Simulation summary

Crystal	Symmetry	System	Method	Result
BeLi6O4	Pban	temperature: 300, bands: hse06, carriers: holes, doping: 19	phonons at Γ and the response to a field (r²SCAN)	AMSET input static dielectric constant ε0 11.2; effective polar optical phonon energy 66 meV
Ba2LaO6Ta	C2/m	-	HSE06 hybrid DFT	net magnetic moment μ 0.0 μB/atom